Simulation summary

According to MACE-MPA-0 (machine-learned potential), Ga2Lu6N [Fm-3m] has a longitudinal speed of sound in a polycrystal of 3.208 km/s, a transverse speed of sound in a polycrystal of 1.805 km/s and an elastic Debye temperature of 213.3 K. According to DFT-HSE06, YRu [R-3m] has a longitudinal speed of sound in a polycrystal of 4.263 km/s, a transverse speed of sound in a polycrystal of 1.919 km/s and an elastic Debye temperature of 236.7 K. According to DFT-PBEsol, NiCrHf2 [P4/mmm] has a longitudinal speed of sound in a polycrystal of 4.285 km/s, a transverse speed of sound in a polycrystal of 2.115 km/s and an elastic Debye temperature of 282.7 K. At the WC level, Cs3H2F [Cmmm] shows a longitudinal speed of sound in a polycrystal of 2.670 km/s, a transverse speed of sound in a polycrystal of 1.571 km/s and an elastic Debye temperature of 169.7 K. According to DFT-r2SCAN, TiFeNi2 [I4/mmm] (remark: doubtful) has a longitudinal speed of sound in a polycrystal of 6.271 km/s, a transverse speed of sound in a polycrystal of 3.419 km/s and an elastic Debye temperature of 497.4 K. According to DFT-PBEsol, ZnEu [Pnma] (lattice parameters set to EuAg values) has a longitudinal speed of sound in a polycrystal of 2.497 km/s, a transverse speed of sound in a polycrystal of 1.260 km/s and an elastic Debye temperature of 140.1 K. At the SevenNet-0 (machine-learned potential) level, SrGeH6 [Fm-3m] shows a longitudinal speed of sound in a polycrystal of 3.540 km/s, a transverse speed of sound in a polycrystal of 1.817 km/s and an elastic Debye temperature of 234.9 K. At the MACE-MPA-0 (machine-learned potential) level, Cu7Nb [Fm-3m] shows a longitudinal speed of sound in a polycrystal of 4.779 km/s, a transverse speed of sound in a polycrystal of 2.265 km/s and an elastic Debye temperature of 321.9 K.